Hf3SnO8 [C2/m], neutral V_Hf (site 1 of 2), 36 atoms per supercell | HSE06 hybrid DFT | calculated maximum bandgap in the neighbourhood of the Fermi energy: 2.296 eV | calculated gap between the highest occupied and lowest unoccupied levels: 1.912 eV | cell spin magnetic moment: 4 Bohr magnetons | highest spin magnetic moment among all atomic sites: 0.867 Bohr magnetons
Rh2Pd3 [R-3m], (0001) face, 11.1 Å slab | optB88-vdW | work function: 5.61 eV